Computed values

additional rhodium atom in the amorphous As₂Se₃ matrix, total cell charge +1, mean over cells of the lowest-energy site; r²SCAN (remark: this method missed its lab check; a learned potential made the glass; the guest binds to a flaw of the glass in some cells); shortest Rh–X distance (X = any atom): 2.40 angstrom
additional rhodium atom in the amorphous HfAl₂O₅ matrix, total cell charge 0, mean over cells of the lowest-energy site; r²SCAN (remark: this method missed its lab check; a learned potential made the glass); shortest Rh–X distance (X = any atom): 2.12 angstrom